InGaZnO4 in the amorphous state, Ga atom (neighbours O at 1.83, 1.89 and 1.94 Å; nearest metal Zn at 2.87 Å; 1.92 Å from the defect) with the most spin in its sphere at an O vacancy holding one H (charge 0; as H on metal; the missing O was bonded to 1 Ga and 2 Zn; nearest metals Ga at 1.9 Å, Zn at 1.9 Å, Zn at 2.2 Å, Zn at 3.4 Å and Ga at 3.8 Å); HSE06 on r2SCAN geometries (remark: not checked against measurements; a learned potential made the glass; it may ionize in a larger cell; this method's Ga and In couplings were 30 to 70% too small in two measured radicals; the isotropic part lacks core polarization; this form is never the stable one in HSE06); isotropic hyperfine coupling a_iso of gallium-69: 3691 MHz; smallest-magnitude principal value of the ⁶⁹Ga hyperfine tensor: 3621 MHz; intermediate-magnitude principal component of the gallium-69 hyperfine interaction: 3623 MHz; largest-magnitude principal value of the ⁶⁹Ga hyperfine tensor: 3829 MHz
gallium zinc oxide (amorphous, 2 Ga per 1 Zn), metal with the most spin at an O vacancy (charge +1); HSE06 on r2SCAN geometries (remark: not checked against measurements; a learned potential made the glass; this method's Ga and In couplings were 30 to 70% too small in two measured radicals; the isotropic part lacks core polarization; such forms are almost never the stable ones; some sites may ionize in a larger cell); mean isotropic ⁶⁹Ga hyperfine coupling constant over 31 sites where that is Ga: 2102 MHz; lowest ⁶⁹Ga Fermi-contact hyperfine coupling across 31 sites where that is Ga: 967 MHz; most positive signed A_iso of ⁶⁹Ga among 31 sites where that is Ga: 3450 MHz; site-to-site 1σ variation in the isotropic hyperfine coupling of ⁶⁹Ga over the 31 sites where that is Ga: 755 MHz; isotropic ⁶⁹Ga hyperfine coupling (mean over the 26 sites where it's bonded to 3 O): 2135 MHz; isotropic ⁶⁹Ga hyperfine coupling (mean over the 5 sites where it's bonded to 4 O): 1930 MHz
gallium zinc oxide (amorphous, 1 Ga per 5 Zn), Ga atom (neighbours O at 1.81, 1.82, 1.88 and 1.90 Å; nearest metal Zn at 2.83 Å; 3.18 Å from the defect) at an O vacancy (charge +1; the missing O was bonded to 1 Ga and 3 Zn; nearest metals Ga at 1.7 Å, Zn at 2.0 Å, Zn at 2.6 Å, Zn at 2.8 Å and Ga at 3.2 Å); HSE06 on r2SCAN geometries (remark: not checked against measurements; a learned potential made the glass; this method's Ga and In couplings were 30 to 70% too small in two measured radicals; the isotropic part lacks core polarization; this form is never the stable one in HSE06); isotropic hyperfine coupling a_iso of gallium-69: -20.9 MHz; smallest-magnitude principal value of the ⁶⁹Ga hyperfine tensor: -20.0 MHz; intermediate-magnitude principal component of the gallium-69 hyperfine interaction: -21.1 MHz; largest-magnitude principal value of the ⁶⁹Ga hyperfine tensor: -21.7 MHz
indium gallium oxide (amorphous, 2 In per 1 Ga), metal with the most spin at an O vacancy (charge +1); LAK on r2SCAN geometries (remark: not checked against measurements; a learned potential made the glass; the isotropic part lacks core polarization; such forms are almost never the stable ones; most sites may ionize in a larger cell; some sites ionize in HSE06); mean isotropic ⁶⁹Ga hyperfine coupling constant over 7 sites where that is Ga: 1786 MHz; lowest ⁶⁹Ga Fermi-contact hyperfine coupling across 7 sites where that is Ga: 1183 MHz; most positive signed A_iso of ⁶⁹Ga among 7 sites where that is Ga: 2661 MHz; site-to-site 1σ variation in the isotropic hyperfine coupling of ⁶⁹Ga over the 7 sites where that is Ga: 542 MHz
amorphous In-Ga oxide (In:Ga = 1:5), Ga atom (neighbours O at 1.84, 1.85 and 1.97 Å; nearest metal In at 2.99 Å; 2.13 Å from the defect) with the most spin in its sphere at an O vacancy with one H 3.1 Å away (charge 0; as a hydroxyl; the missing O was bonded to 1 In and 2 Ga; the metals nearest to the vacant site are Ga at 1.5 Å, Ga at 1.5 Å, Ga at 3.0 Å, In at 3.0 Å and In at 3.4 Å); HSE06 on r2SCAN geometries (remark: not checked against measurements; a learned potential made the glass; this method's Ga and In couplings were 30 to 70% too small in two measured radicals; the isotropic part lacks core polarization; this form is never the stable one in HSE06); isotropic hyperfine coupling a_iso of gallium-69: 3902 MHz; smallest-magnitude principal value of the ⁶⁹Ga hyperfine tensor: 3811 MHz; intermediate-magnitude principal component of the gallium-69 hyperfine interaction: 3812 MHz; largest-magnitude principal value of the ⁶⁹Ga hyperfine tensor: 4082 MHz
Ga2O3 in the amorphous state, Ga atom (neighbours O at 1.89, 1.92, 2.09 and 2.09 Å; nearest metal Ga at 3.05 Å; 1.76 Å from the defect) with the most spin in its sphere at an O vacancy with one H 2.5 Å away (charge 0; as H on metal; the missing O was bonded to 3 Ga; the metals nearest to the vacant site are Ga at 1.8 Å, Ga at 1.8 Å, Ga at 2.5 Å, Ga at 3.1 Å and Ga at 3.4 Å); HSE06 on r2SCAN geometries (remark: not checked against measurements; a learned potential made the glass; this method's Ga and In couplings were 30 to 70% too small in two measured radicals; the isotropic part lacks core polarization; this form is never the stable one in HSE06); isotropic hyperfine coupling a_iso of gallium-69: 2735 MHz; smallest-magnitude principal value of the ⁶⁹Ga hyperfine tensor: 2673 MHz; intermediate-magnitude principal component of the gallium-69 hyperfine interaction: 2675 MHz; largest-magnitude principal value of the ⁶⁹Ga hyperfine tensor: 2857 MHz
amorphous In-Ga-Zn oxide (In:Ga:Zn = 4:2:3), Ga atom (neighbours O at 1.82 and 1.97 Å; H at 1.68 Å; nearest metal Zn at 2.76 Å; 1.68 Å from the defect) with the most spin in its sphere at an O vacancy holding one H (charge 0; as H on metal; the missing O was bonded to 1 In, 1 Ga and 1 Zn; nearest metals Ga at 2.1 Å, Zn at 2.2 Å, In at 2.5 Å, Zn at 3.0 Å and Zn at 3.5 Å); HSE06 on r2SCAN geometries (remark: not checked against measurements; a learned potential made the glass; it may ionize in a larger cell; this method's Ga and In couplings were 30 to 70% too small in two measured radicals; the isotropic part lacks core polarization; this form is never the stable one in HSE06); isotropic hyperfine coupling a_iso of gallium-69: 2857 MHz; smallest-magnitude principal value of the ⁶⁹Ga hyperfine tensor: 2778 MHz; intermediate-magnitude principal component of the gallium-69 hyperfine interaction: 2781 MHz; largest-magnitude principal value of the ⁶⁹Ga hyperfine tensor: 3012 MHz
gallium zinc oxide (amorphous, 5 Ga per 1 Zn), Ga atom (neighbours O at 1.84, 1.86, 1.86 and 1.86 Å; nearest metal Ga at 2.75 Å; 4.21 Å from the defect) at an O vacancy with one H 2.3 Å away (charge 0; as H on metal; the missing O was bonded to 3 Ga; the metals nearest to the vacant site are Ga at 1.6 Å, Ga at 1.7 Å, Ga at 1.9 Å, Zn at 3.2 Å and Ga at 3.3 Å); HSE06 on r2SCAN geometries (remark: not checked against measurements; a learned potential made the glass; this method's Ga and In couplings were 30 to 70% too small in two measured radicals; the isotropic part lacks core polarization; this form is never the stable one in HSE06); isotropic hyperfine coupling a_iso of gallium-69: 62.6 MHz; smallest-magnitude principal value of the ⁶⁹Ga hyperfine tensor: 60.4 MHz; intermediate-magnitude principal component of the gallium-69 hyperfine interaction: 60.5 MHz; largest-magnitude principal value of the ⁶⁹Ga hyperfine tensor: 67.0 MHz
amorphous multicomponent oxide with In, Ga and Zn cations in a mole ratio of 1:2:1, metal with the most spin at an O vacancy (charge +1); LAK on r2SCAN geometries (remark: not checked against measurements; a learned potential made the glass; the isotropic part lacks core polarization; such forms are almost never the stable ones; some sites aren't minima in HSE06); mean isotropic ⁶⁹Ga hyperfine coupling constant over 25 sites where that is Ga: 2144 MHz; lowest ⁶⁹Ga Fermi-contact hyperfine coupling across 25 sites where that is Ga: 739 MHz; most positive signed A_iso of ⁶⁹Ga among 25 sites where that is Ga: 3916 MHz; site-to-site 1σ variation in the isotropic hyperfine coupling of ⁶⁹Ga over the 25 sites where that is Ga: 998 MHz
amorphous In-Ga oxide (In:Ga = 1:2), Ga atom (neighbours O at 1.86, 1.88, 1.89 and 1.89 Å; H at 2.06 Å; nearest metal Ga at 3.13 Å; 2.06 Å from the defect) at an O vacancy with one H 3.7 Å away (charge 0; as H on metal; the missing O was bonded to 3 Ga; the metals nearest to the vacant site are Ga at 1.8 Å, Ga at 1.9 Å, In at 2.7 Å, Ga at 2.9 Å and Ga at 3.8 Å); LAK on r2SCAN geometries (remark: not checked against measurements; a learned potential made the glass; the isotropic part lacks core polarization; this form is never the stable one in HSE06); isotropic hyperfine coupling a_iso of gallium-69: 171 MHz; smallest-magnitude principal value of the ⁶⁹Ga hyperfine tensor: 164 MHz; intermediate-magnitude principal component of the gallium-69 hyperfine interaction: 164 MHz; largest-magnitude principal value of the ⁶⁹Ga hyperfine tensor: 183 MHz
indium gallium oxide (amorphous, 3 In per 1 Ga), Ga atom (neighbours O at 1.85, 1.85 and 1.91 Å; nearest metal In at 3.16 Å; 1.86 Å from the defect) with the most spin in its sphere at an O vacancy with one H 2.6 Å away (charge 0; as H on metal; the missing O was bonded to 2 In and 1 Ga; the metals nearest to the vacant site are Ga at 1.9 Å, In at 2.3 Å, In at 2.3 Å, Ga at 3.0 Å and In at 3.4 Å); HSE06 on r2SCAN geometries (remark: not checked against measurements; a learned potential made the glass; this method's Ga and In couplings were 30 to 70% too small in two measured radicals; the isotropic part lacks core polarization; this form is never the stable one in HSE06); isotropic hyperfine coupling a_iso of gallium-69: 2197 MHz; smallest-magnitude principal value of the ⁶⁹Ga hyperfine tensor: 2123 MHz; intermediate-magnitude principal component of the gallium-69 hyperfine interaction: 2125 MHz; largest-magnitude principal value of the ⁶⁹Ga hyperfine tensor: 2343 MHz